Calculations on Cu6Se3SCl4 (space group R3) with r2SCAN meta-GGA yield a formation enthalpy of -0.29 eV atom⁻¹.
With PET-OMat-S (machine-learned potential), we obtain for ordered La2Cu4As2.5P0.5 (space group C2) a formation enthalpy of -0.62 eV atom⁻¹.
With r2SCAN meta-GGA, we obtain for Ge2Si3 (space group C2/c) a formation enthalpy of 0.01 eV atom⁻¹.
Calculations on Ca2ScPd4Ge3 (space group P-4m2) with MACE-MPA-0 (machine-learned potential) yield a formation enthalpy of -0.78 eV atom⁻¹.
Calculations on a 2D form of TaPdTe2 (space group P2_1/c) (1L nanosheet) with rVV10 yield a formation enthalpy of -0.17 eV atom⁻¹.
Calculations on Ba4Zn3Al (space group Pmm2) with GGA-PBEsol yield a formation enthalpy of -0.15 eV atom⁻¹.
With SG4, we obtain for Au4Ag3Sn2 (space group C2/m) (remark: doubtful: it includes the strain energy of another functional's geometry) a formation enthalpy of -0.11 eV atom⁻¹.
With MS0, we obtain for LaIrPdGa2 (space group P4/nmm) (remark: doubtful: it includes the strain energy of another functional's geometry) a formation enthalpy of -0.83 eV atom⁻¹.
Calculations on Al6AsSb5 (space group C2) with PET-MAD-S 1.6 (machine-learned potential) yield a formation enthalpy of -0.31 eV atom⁻¹.
Calculations on Sr2CdSb2 (space group Cmc2_1) with GGA-PBEsol yield a formation enthalpy of -0.85 eV atom⁻¹.
With r2SCAN meta-GGA, we obtain for SrHSBr (space group P6_3mc) a formation enthalpy of -1.62 eV atom⁻¹.
With r2SCAN+D3(BJ)-ATM, we obtain for SrV4O10 (space group P-1) a formation enthalpy of -2.77 eV atom⁻¹.